Simulation summary

Compound, Space group, Method, Result
La2PtAl3, P63/mmc, r2SCAN, D(E_F) 0.63 per eV per atom
Zr7Te, Fm-3m, r2SCAN, imaginary part of the interband dielectric function at 3 eV 18; imaginary part of the interband dielectric function at 5 eV 8.1
cubic NiV7, Im-3m, r2SCAN, magnetization M 0.0 μB/atom
orthorhombic Au5Sr3, Cmcm, r2SCAN, imaginary part of the interband dielectric function at 0.5 eV 55; imaginary part of the interband dielectric function at 0.75 eV 47; imaginary part of the interband dielectric function at 1 eV 25; imaginary part of the interband dielectric function at 1.25 eV 19; imaginary part of the interband dielectric function at 1.5 eV 14; imaginary part of the interband dielectric function at 2 eV 11